First-principles data

Task: estimate the DFT (PBEsol) result for Mg2HfB6 in Cmmm.
Answer: formation energy -0.43 eV/atom

Q: What does r2SCAN meta-GGA give for Li4C4As in P21/m?
A: The formation energy is -0.31 eV/atom.

Task: estimate the r2SCAN meta-GGA result for Hg2Mo2O7 in P-1.
Answer: formation energy -1.60 eV/atom

Q: What does r2SCAN+U give for Ba4SrFeOs2O12 in R-3m?
A: The formation energy is -2.40 eV/atom.

Task: estimate the r2SCAN meta-GGA result for NaSr2Nb5O10 in Pmc21.
Answer: formation energy -2.78 eV/atom

Q: What does r2SCAN meta-GGA give for TlCuCd2Sb2Se4S2 in I-42m?
A: The formation energy is -0.47 eV/atom.

Q: What does r2SCAN+rVV10 give for Ge4SbTe4 in P3m1?
A: The formation energy is -0.04 eV/atom.

Task: estimate the r2SCAN+rVV10 result for SrCa2PbTe4 in P4/mmm.
Answer: formation energy -1.58 eV/atom